Within r2SCAN+rVV10, Sn2Hg3Ag4Se9 in No. 1 is found to have a bulk modulus of elasticity of 33.7 GPa.
Ca3Ba5 in No. 123 was studied in DFT (r2SCAN), where its bulk modulus of elasticity equals 10.7 GPa.
Sc2CoNiGa in Imm2 was studied in DFT (r2SCAN), where its bulk modulus of elasticity equals 113 GPa.
Within r2SCAN+rVV10, ammonium trifluoroberyllate in No. 14 is found to have a bulk modulus of elasticity of 10.3 GPa.
GaTh in No. 62 was studied in DFT (r2SCAN), where its bulk modulus of elasticity equals 79.3 GPa.
Within DFT (r2SCAN), Ti2RuIr in Fm-3m is found to have a bulk modulus of elasticity of 231 GPa.
SrGeB2O6 in No. 148 was studied in DFT (r2SCAN), where its bulk modulus of elasticity equals 122 GPa.
Ba2PtAl in R3m was studied in r2SCAN+rVV10, where its bulk modulus of elasticity equals 16.0 GPa.
M'-erbium orthotantalate was studied in DFT (r2SCAN), where its bulk modulus of elasticity equals 155 GPa.
Sr6CdZrB6O18 in No. 148 was studied in DFT (r2SCAN), where its bulk modulus of elasticity equals 75.2 GPa.
Cs2RbYF6 in Fm-3m was studied in DFT (r2SCAN), where its bulk modulus of elasticity equals 32.3 GPa.
Ba7HfB6O18 in No. 148 was studied in DFT (r2SCAN), where its bulk modulus of elasticity equals 58.0 GPa.